Calculated properties

gallium nitride (GaN) (No. 186), Y replacing Ga at a mixed edge–screw threading dislocation with an a+c Burgers vector, Burgers vector 1/3⟨11-23⟩, line along [0001], glide plane (1-100), lowest core structure found, one defect per 10.4 Å of line by r2SCAN meta-GGA -> d_NN(Y), bulk, q = 0 2.18 Å, Lowdin charge of Y, bulk defect in charge state 0 1.07 e, relaxation volume in the bulk, charge state 0 11.4 Å3